First-principles data

gas-phase reaction e + COCl2 → ClCO + Cl⁺ + 2e by r²SCAN-D4//ωB97X-D3(BJ) (remark: not checked against measurements) -> thermochemical threshold energy at 0 K 16.30 eV
gas-phase dissociative electron attachment e⁻ + ZrCl(OEt) → ZrCl⁻ + OEt by r²SCAN-D4//ωB97X-D3(BJ) (remark: not checked against measurements; a ground state's spin is unsure; a structure keeps a stray imaginary mode) -> thermochemical threshold energy at 0 K 4.08 eV
gas-phase ion-pair formation e⁻ + AsPhCl2 → AsCl2⁻ + Ph⁺ + e⁻ by B2GP-PLYP-D3(BJ)//ωB97X-D3(BJ) (remark: not checked against measurements; a ground state's spin is unsure) -> thermochemical threshold energy at 0 K 9.63 eV
gas-phase dissociative ionization e⁻ + BH2(OMe) → BH2 + OCH3⁺ (rearranged) + 2 e⁻ by r²SCAN-D4//ωB97X-D3(BJ) (remark: not checked against measurements) -> thermochemical threshold energy at 0 K 13.11 eV
gas-phase dissociative ionization e⁻ + GeMe3(OSiMe3) → GeMe3⁺ + OSiMe3 + 2 e⁻ by PBE0-D3(BJ)//ωB97X-D3(BJ) (remark: not checked against measurements) -> thermochemical threshold energy at 0 K 10.87 eV
gas-phase reaction e + SbOBr → SbBr + O⁺ + 2e by ωB97M-V//ωB97X-D3(BJ) (remark: not checked against measurements) -> thermochemical threshold energy at 0 K 18.06 eV
BCl(NH2)⁻ + NH2 channel of dissociative attachment to BCl(NH2)2 in the gas phase by ωB97M-V//ωB97X-D3(BJ) (remark: not checked against measurements) -> thermochemical threshold energy at 0 K 4.83 eV
gas-phase reaction e + CHF2Br → CHF2 + Br⁺ + 2e by CCSD(T)//ωB97X-D3(BJ) -> thermochemical threshold energy at 0 K 14.60 eV
gas-phase dissociative ionization e⁻ + GaCl(NEtMe) → GaCl⁺ + NEtMe + 2 e⁻ by r²SCAN-D4//ωB97X-D3(BJ) (remark: not checked against measurements) -> thermochemical threshold energy at 0 K 10.68 eV
gas-phase negative ion formation via e⁻ + TaCl3I → TaCl3 + I⁻ by ωB97M-V//ωB97X-D3(BJ) (remark: not checked against measurements; a ground state's spin is unsure; spin-contaminated) -> thermochemical threshold energy at 0 K -0.19 eV
gas-phase dissociative ionization e⁻ + Ru(allyl)(CO) → Ru(CO) + allyl⁺ + 2 e⁻ by r²SCAN-D4//ωB97X-D3(BJ) (remark: not checked against measurements) -> thermochemical threshold energy at 0 K 11.09 eV
gas-phase dissociative ionization e⁻ + SiH2(NCMe) → SiH(NCMe)⁺ + H + 2 e⁻, NCMe: acetonitrile by r²SCAN-D4//ωB97X-D3(BJ) (remark: not checked against measurements) -> thermochemical threshold energy at 0 K 9.47 eV
the gas-phase dissociative ionization e⁻ + Cr(CO)4 → Cr(CO)3 + CO⁺ + 2 e⁻ by r²SCAN-D4//ωB97X-D3(BJ) (remark: the double hybrid and the other functionals disagree; a ground state's spin is unsure) -> thermochemical threshold energy at 0 K 15.81 eV
gas-phase reaction e + GaBr3 → GaBr2 + Br⁺ + 2e by ωB97M-V//ωB97X-D3(BJ) (remark: not checked against measurements) -> thermochemical threshold energy at 0 K 15.10 eV
the gas-phase dissociative ionization e⁻ + O2CH → HCO⁺ + O + 2 e⁻, parent molecule: the neutral radical of the formato ligand by r²SCAN-D4//ωB97X-D3(BJ) (remark: not checked against measurements) -> thermochemical threshold energy at 0 K 13.03 eV
gas-phase dissociative ionization e⁻ + CF2=CFCH=CH2 → CH2CHCFCF⁺ (rearranged) + F + 2 e⁻, parent molecule: 1,1,2-trifluoro-1,3-butadiene by B2GP-PLYP-D3(BJ)//ωB97X-D3(BJ) (remark: this method's mean absolute error is over its lab check's limit) -> thermochemical threshold energy at 0 K 12.38 eV
electron-impact ion-pair formation from gas-phase As(CF3) giving As⁺ + CF3⁻ by CCSD(T)//ωB97X-D3(BJ) (remark: not checked against measurements; an atom's spin-orbit lowering may be too small) -> thermochemical threshold energy at 0 K 10.27 eV
electron-attachment-induced fragmentation of vapor-phase IrClBr2 into IrBr2⁻ and neutral Cl by CCSD(T)//ωB97X-D3(BJ) (remark: not checked against measurements) -> thermochemical threshold energy at 0 K -0.68 eV
Pt(CO)2⁻ + H2O channel of dissociative attachment to Pt(CO)2(OH2) in the gas phase by r²SCAN-D4//ωB97X-D3(BJ) (remark: not checked against measurements) -> thermochemical threshold energy at 0 K -0.95 eV
WF⁻ + OH channel of dissociative attachment to WF(OH) in the gas phase by CCSD(T)//ωB97X-D3(BJ) (remark: not checked against measurements; a ground state's spin is unsure) -> thermochemical threshold energy at 0 K 4.08 eV
gas-phase reaction e + NCl2 → NCl + Cl⁺ + 2e by B2GP-PLYP-D3(BJ)//ωB97X-D3(BJ) (remark: not checked against measurements) -> thermochemical threshold energy at 0 K 14.72 eV
electron-attachment-induced fragmentation of vapor-phase CFClBr into CFCl⁻ and neutral Br by PBE0-D3(BJ)//ωB97X-D3(BJ) (remark: not checked against measurements) -> thermochemical threshold energy at 0 K 0.99 eV
the gas-phase dissociative electron attachment e⁻ + GeMe3(NHMe) → GeMe2(NHMe) + CH3⁻ by ωB97M-V//ωB97X-D3(BJ) (remark: not checked against measurements) -> thermochemical threshold energy at 0 K 3.26 eV
the gas-phase dissociative electron attachment e⁻ + AlMe3(thf) → AlMe3⁻ + THF, thf: tetrahydrofuran by B2GP-PLYP-D3(BJ)//ωB97X-D3(BJ) (remark: not checked against measurements) -> thermochemical threshold energy at 0 K 1.11 eV